Simulation summary

Compound  Symmetry  System  Method  Result
β-NaS  -  P atom occupying a S lattice site (PS), doped at 1 in 16, biaxially strained by +1% in the (0001) plane  DFT-PBEsol  net magnetic moment of the simulation cell (spin only) 1 μB; maximum local spin moment 0.242 μB
Ga2AlP2As  Cm, #8  (010) surface plane, film 7.8 angstroms in thickness  DFT-PBEsol  CBM depth below vacuum 4.3 eV